Within HSE06, tetragonal ordered AgIn<sub>0.5</sub>Ga<sub>0.5</sub>S<sub>2</sub> (I-42m, No. 121) (temperature: 50) is found to have a HSE06 κ<sub>ph</sub>(50 K) along the crystallographic c axis from the Peierls–Boltzmann equation of 17.63 W/(m K). Within HSE06, triclinic BaGa<sub>2</sub>S<sub>6</sub>Si (P1, No. 1) (temperature: 50) is found to have a HSE06 κ<sub>ph</sub>(50 K) along the crystallographic c axis from the Peierls–Boltzmann equation of 4.79 W/(m K).